| Compound | Space group | Method | DD-r²SCANH E_g(min. direct) − E_g(fundamental) [eV] |
|---|---|---|---|
| SnSiO4 | Cmcm | DD-r²SCANH with spin-orbit coupling | 0.24 |
| HfTe2O8 | No. 4 | DD-r²SCANH with spin-orbit coupling | 0.00 |
| bismuth trioxide | No. 167 | DD-r²SCANH with spin-orbit coupling | 0.44 |
| La4BaSi3O13 | No. 11 | DD-r²SCANH with spin-orbit coupling | 0.00 |
| Cs4OF2 | Cmmm | DD-r²SCANH with spin-orbit coupling | 0.26 |
| Mo2V2O11 | No. 166 | DD-r²SCANH with spin-orbit coupling | 0.00 |
| Be2ZnSe3 | No. 156 | DD-r²SCANH with spin-orbit coupling | 0.60 |
| wurtzite beryllium telluride | No. 186 | DD-r²SCANH with spin-orbit coupling | 0.66 |
| Ca2MgC3O9 | No. 5 | DD-r²SCANH | 0.06 |
| GaSiAsSe | No. 160 | DD-r²SCANH with spin-orbit coupling | 0.64 |
| Rh2MgS4 | No. 227 | DD-r²SCANH with spin-orbit coupling | 0.04 |
| CuTlSe4 | No. 14 | DD-r²SCANH with spin-orbit coupling | 0.01 |
| BeMgSiO4 | No. 62 | DD-r²SCANH | 0.00 |
| Al19Ga5Fe7 | No. 6 | DD-r²SCANH with spin-orbit coupling | 0.32 |
| Al2PON3 | P21/m | DD-r²SCANH | 0.04 |
| GaSi4C4N | No. 160 | DD-r²SCANH with spin-orbit coupling | 1.41 |
| Sn2TiGeO6 | No. 160 | DD-r²SCANH with spin-orbit coupling | 0.59 |
| SnRbF3 | No. 62 | DD-r²SCANH with spin-orbit coupling | 0.07 |
| Al2MgSiP4 | No. 26 | DD-r²SCANH | 0.00 |
| TlCs2As3P4 | No. 62 | DD-r²SCANH with spin-orbit coupling | 0.18 |
| Cu2Ga3AsSe2S2 | I-4m2 | DD-r²SCANH with spin-orbit coupling | 0.00 |
| HfPbO4 | No. 65 | DD-r²SCANH with spin-orbit coupling | 0.00 |
| wolframite indium tantalate | - | DD-r²SCANH with spin-orbit coupling | 0.18 |
| SnBeP2 | No. 115 | DD-r²SCANH with spin-orbit coupling | 0.88 |